Calculated properties

| crystal | space group | system | theory | typical nearest-neighbour Nb–Nb separation [Å] | typical nearest-neighbor distance from Nb to Mo [Å] | typical nearest-neighbour Mo–Mo separation [Å] |
|---|---|---|---|---|---|---|
| Mo | Im-3m, no. 229 | Nb randomly substituted for Mo, 12.0 defects per 100 lattice sites | PBEsol | 2.95 | 2.71 | 2.69 |